Q: What does HSE give for a neutral missing Ga atom (next to 4 As) in ordered GaAs0.75Sb0.25 (space group Pmm2) (32-atom cell, from the pure elements) (remark: doubtful: it includes the strain energy of another functional's geometry)?
A: The defect formation energy is 4.17 eV.

Q: What does r²SCAN give for a neutral Y vacancy (3-fold site) in Y5Ni2As (space group Fmmm) (32-atom cell, from the pure elements)?
A: The defect formation energy is 1.50 eV.

Q: What does PET-OMAD-S (machine-learned potential) give for a neutral Cu antisite on the Ru site in RuCuAl6 (space group P2/m) (32-atom cell, from the pure elements)?
A: The defect formation energy is 1.03 eV.

Task: estimate the DFT-LDA result for a neutral Zr-on-Ag antisite in Zr5Ag (space group P4/mmm) (24-atom cell, Ag-rich) (remark: doubtful: it includes the strain energy of another functional's geometry).
Answer: defect formation energy 0.95 eV

Q: What does MS1 give for a neutral Sn vacancy in TiNb2Sn (space group P42/mmc) (32-atom cell, from the pure elements) (remark: doubtful: it includes the strain energy of another functional's geometry)?
A: The defect formation energy is 4.60 eV.

Q: What does DFT-LDA give for a neutral missing In atom (site 1 of 4) in In4NP2As (space group Pm) (32-atom cell, from the pure elements) (remark: doubtful: it includes the strain energy of another functional's geometry)?
A: The defect formation energy is 3.17 eV.

Task: estimate the HSE result for a neutral Te vacancy (site 2 of 2) in Pt3SeTe5 (space group P31m) (27-atom cell, from the pure elements) (remark: doubtful: it includes the strain energy of another functional's geometry).
Answer: defect formation energy 1.65 eV

Task: estimate the r²SCAN result for a neutral missing Ge atom in ordered Y3GeSe1.5S0.5 (space group P-1) (36-atom cell, from the pure elements).
Answer: defect formation energy 2.99 eV